Computed values

Q: What does r2SCAN+rVV10 give for a (01-18)-oriented Ba1 In2 Te2 surface (R-3m)?
A: The surface energy is 0.3 J/m².

Q: What does r2SCAN give for a (010)-oriented Ag1 Al1 Be1 Mg1 Te4 surface (Pc)?
A: The surface energy is 0.3 J/m².

Task: estimate the r2SCAN result for a (121)-oriented norbergite-type Al3BO6 surface.
Answer: surface energy 1.8 J/m²

Task: estimate the r2SCAN+rVV10 result for the (11-20) surface of MoTc (P-3m1).
Answer: surface energy 3.2 J/m²

Task: estimate the r2SCAN+rVV10 result for the (103) surface of PbPtS3 (Pnma).
Answer: surface energy 0.5 J/m²

Q: What does r2SCAN give for the (001) surface of Fe2AlGe2 (P-4c2)?
A: The surface energy is 1.1 J/m².

Task: estimate the r2SCAN result for a (20-21)-oriented WC-type ZrS surface.
Answer: surface energy 1.7 J/m²

Q: What does r2SCAN give for a (041)-oriented Al2 As10 Au3 Ga1 Li10 Zn4 surface (C2)?
A: The surface energy is 0.6 J/m².